{"compound": "SnZrHfS2Se4", "space_group": "Cm", "method": "rev-vdW-DF2", "remark": "doubtful: the gap is so narrow that the bands may be inverted", "electron effective mass [m0]": 0.42}
{"compound": "Rh6VTi5", "space_group": "Immm", "method": "PET-OMat-S (machine-learned potential)", "formation enthalpy [eV atom⁻¹]": -0.7}
{"compound": "Ru5Al6", "space_group": "C2/m", "system": "neutral Ru vacancy (site 3 of 3), 33-atom cell, Al-rich", "method": "r2SCAN meta-GGA", "ΔEf [eV]": 0.2}
{"compound": "(100) RhFeBaAs2 surface", "space_group": "I-4m2", "system": "d_slab = 7.9 Å", "method": "mTASK", "net magnetic moment μ [μ_B/atom]": 0.5}